AcTcO3 (space group No. 167); r2SCAN; volumetric mass density 9.34 g/cm3; energy relative to competing phases 111 meV per atom; cohesion energy 6.21 eV atom⁻¹; density of states at the Fermi level 0.32 per eV per atom
chalcopyrite ZnGeSb2; r2SCAN; volumetric mass density 5.57 g/cm3; energy relative to competing phases 17 meV per atom; cohesion energy 2.67 eV atom⁻¹
Tl2CuFeF6 (space group No. 139); r²SCAN+U; volumetric mass density 7.15 g/cm3
CoMnO3(OH) (space group No. 7); r²SCAN+U; volumetric mass density 5.34 g/cm3; energy relative to competing phases 44 meV per atom
CdBr2 (space group P63mc); r²SCAN+rVV10; volumetric mass density 5.24 g/cm3; energy relative to competing phases -110 meV per atom; cohesion energy 2.48 eV atom⁻¹ [expt.: CdBr2 (R-3m): density = 5192 kg/m³ (298 K), cohesive energy = 2.27 eV per atom]
GaAlSi2O6 (space group No. 42); r2SCAN; volumetric mass density 2.47 g/cm3; energy relative to competing phases 111 meV per atom; cohesion energy 5.99 eV atom⁻¹
CoCrVO5 (space group C2/c); PBE+U; volumetric mass density 4.11 g/cm3
K4CaU3O12 (space group No. 229); r2SCAN; volumetric mass density 5.75 g/cm3; energy relative to competing phases -19 meV per atom; cohesion energy 5.86 eV atom⁻¹
LiLuGe2O6 (space group No. 149); r2SCAN; volumetric mass density 6.92 g/cm3; energy relative to competing phases 76 meV per atom; cohesion energy 5.47 eV atom⁻¹
AlPS4 (space group P-42c); r²SCAN+rVV10; volumetric mass density 2.14 g/cm3; energy relative to competing phases -20 meV per atom; cohesion energy 3.95 eV atom⁻¹
PdCl2 (space group No. 87); PBE; volumetric mass density 3.07 g/cm3; energy relative to competing phases 4 meV per atom; cohesion energy 2.73 eV atom⁻¹ [expt.: PdCl2 (phase not stated): cohesive energy = 2.83 eV per atom (heats of formation); PdCl2 (rhombic, Pnnm): density = 4 g/cm³]
ThPt2 (space group No. 139); r²SCAN+rVV10; volumetric mass density 16.57 g/cm3; cohesion energy 7.50 eV atom⁻¹; density of states at the Fermi level 0.293 per eV per atom